First-principles data

When orthorhombic LiCaBr₃Cl₂ (Pnma, No. 62) is calculated with r²SCAN, on the structure from HSEsol, of the electrons alone, at long wavelengths, the n (r²SCAN) is 2.042 and the r²SCAN-calculated refractive index anisotropy Δn is 1.059.